First-principles data

With HSE06, we obtain for lanthanum sulfide (La2S3) (Fddd, no. 70) a theoretical direct band gap of 3.236 eV. Experimentally, La2S3 (γ, Th3P4-defect structure, I-43d) has an optical gap of 2.9 eV.